{"formula": "aqueous cleavage of the Si-Sb bond of SiH2(OH)-SbH2 (a cluster model of antimony-doped silicon) by acid hydrolysis with H3O⁺", "case": "associative pathway, 3 additional explicit waters, etchant concentration 1 mol/L", "xc": "PBE0-D3(BJ)/SMD//B3LYP-D4", "remark": "this method missed its lab check; probably too high, as the hydronium must stay beside the bond", "Gibbs energy of the reactant complex relative to the separated reactants (25 °C) [kJ/mol]": 25.8, "Gibbs energy of the first transition state relative to the separated reactants (2 H transfers, 25 °C) [kJ/mol]": 100.4, "Gibbs energy of the first intermediate relative to the separated reactants (with the bond whole, 25 °C) [kJ/mol]": 86.1, "Gibbs energy of the second intermediate relative to the separated reactants (adduct, 25 °C) [kJ/mol]": 96.0, "Gibbs energy of the third transition state relative to the separated reactants (Si-Sb breaks and H transfer, 25 °C) [kJ/mol]": 98.9, "Gibbs energy of the product complex relative to the separated reactants (25 °C) [kJ/mol]": -26.4}
{"formula": "splitting of the silicon–oxygen bond in Si(OH)3-OH by an F⁻ ion in water", "case": "associative pathway, 2 additional explicit waters, etchant concentration 1 mol/L", "xc": "ωB97M-V/SMD//B3LYP-D4", "remark": "this method missed its lab check", "Gibbs energy of the reactant complex relative to the separated reactants (25 °C) [kJ/mol]": -2.4, "Gibbs energy of the first transition state relative to the separated reactants (Si-F forms, 25 °C) [kJ/mol]": 18.5, "Gibbs energy of the intermediate relative to the separated reactants (adduct, 25 °C) [kJ/mol]": 11.9, "Gibbs energy of the second transition state relative to the separated reactants (Si-O breaks and H transfer, 25 °C) [kJ/mol]": 62.3, "Gibbs energy of the product complex relative to the separated reactants (25 °C) [kJ/mol]": 11.9}
{"formula": "aqueous-phase scission of the silicon–germanium bond in Si(GeH3)(OH)2-GeH3 (a molecular model for SiGe) by HF", "case": "associative pathway, 6 additional explicit waters, etchant concentration 1 mol/L", "xc": "r2SCAN-D4/SMD//B3LYP-D4", "remark": "this method missed its lab check", "Gibbs energy of the reactant complex relative to the separated reactants (25 °C) [kJ/mol]": 8.3, "Gibbs energy of the first transition state relative to the separated reactants (Si-F forms, 25 °C) [kJ/mol]": 48.5, "Gibbs energy of the first intermediate relative to the separated reactants (adduct, 25 °C) [kJ/mol]": 32.9, "Gibbs energy of the second transition state relative to the separated reactants (Si-Ge breaks, 25 °C) [kJ/mol]": 40.4, "Gibbs energy of the second intermediate relative to the separated reactants (with the bond broken and a new group on the center, 25 °C) [kJ/mol]": 20.3, "Gibbs energy of the third transition state relative to the separated reactants (H transfer, 25 °C) [kJ/mol]": 18.9}
{"formula": "aqueous Si-Si bond cleavage of SiHF-Si by OH⁻ plus N(CH3)4⁺, ten-atom silicon cage capped with H, edge site, as on the (100) face (cluster model)", "case": "with 3 extra water molecules treated explicitly, 1 mol L⁻¹ preassembled etchant, via an associative pathway", "xc": "r2SCAN-D4/SMD//B3LYP-D4", "remark": "this method missed its lab check", "Gibbs energy of the reactant complex relative to the separated reactants (25 °C) [kJ/mol]": 24.2, "Gibbs energy of the first intermediate relative to the separated reactants (adduct, 25 °C) [kJ/mol]": -20.5, "Gibbs energy of the second intermediate relative to the separated reactants (with the bond broken and a new group on the center, 25 °C) [kJ/mol]": -27.8, "Gibbs energy of the third transition state relative to the separated reactants (H transfer, 25 °C) [kJ/mol]": -32.8, "Gibbs energy of the product complex relative to the separated reactants (25 °C) [kJ/mol]": -99.7}